First-principles data

Calculations on PtTi2(100) surface (I4/mmm) (9.4 Å slab) with DFT (r2SCAN) yield a density of electronic states g(E) within roughly 0.2 eV on either side of the Fermi level of 0.795 states/eV per atom. Calculations on RuTa3(110) surface (Fm-3m) (4.5 Å slab) with DFT (r2SCAN) (remark: doubtful) yield a density of electronic states g(E) within roughly 0.2 eV on either side of the Fermi level of 0.738 states/eV per atom. Calculations on Co3Ti(10-10) surface (P63/mmc) (10.9 Å slab) with DFT-PBEsol yield a density of electronic states g(E) within roughly 0.2 eV on either side of the Fermi level of 1.200 states/eV per atom, a near-EF spin polarization of -58.47 % and a highest spin moment of any atom of 1.389 μ_B. Calculations on Ba2GaSe(001) surface (Cmcm) (9.0 Å slab) with vdW-DF-C09 yield a density of electronic states g(E) within roughly 0.2 eV on either side of the Fermi level of 0.373 states/eV per atom. With rev-vdW-DF2, we obtain for AlCuZn2(100) surface (I4/mmm) (5.6 Å slab) (remark: doubtful) a density of electronic states g(E) within roughly 0.2 eV on either side of the Fermi level of 0.337 states/eV per atom. Calculations on Ag3Au4(110) surface (Immm) (11.7 Å slab) with MS-PBEl yield a density of electronic states g(E) within roughly 0.2 eV on either side of the Fermi level of 0.294 states/eV per atom. With hybrid DFT (HSE06), we obtain for AlGa2Pd2(11-20) surface (P-3m1) (8.4 Å slab) (remark: doubtful) a density of electronic states g(E) within roughly 0.2 eV on either side of the Fermi level of 0.336 states/eV per atom. Calculations on heazlewoodite-type Ni3Se2 with HSEsol yield a density of electronic states g(E) within roughly 0.2 eV on either side of the Fermi level of 0.328 states/eV per atom.